Calculated properties

[r2SCAN with HSE06 band edges] KHfS2F [P2_1/m], Cl replacing S (Cl_S), 2e site (0.66, 0.25, 0.37): (0/+) donor level above the valence band = 2.67 eV, (0/+) donor level below the conduction band = 0.08 eV
[r2SCAN+rVV10 with HSE06 band edges] Ba3InSe4Br [I4/mcm], Sn replacing In (Sn_In): zero-phonon energy for hole capture at a centre of charge 0 = 2.18 eV, lattice relaxation energy for hole capture by the 0 charge state = 0.70 eV, avg. phonon energy (h⁺ capture at q = 0) = 22 meV, S (Huang–Rhys, lower bound) for h⁺ capture at q = 0 = 32.1, classical activation energy for non-radiative capture of a hole by the defect with charge 0 = 0.77 eV, E_em (radiative h⁺ capture, initial charge 0) = 1.47 eV
[r2SCAN+rVV10] (012) CsAuTe surface [Pmma], top layer Te, then Cs, from the bulk band edges: electron affinity χ = 3.0 eV
[r2SCAN with HSE06 band edges] PbSb2O6-type CaSb2O6 [P-31m], Sb on Ca's site, in the growth that favours it most: formation energy at the VBM for charge state +1 = -2.48 eV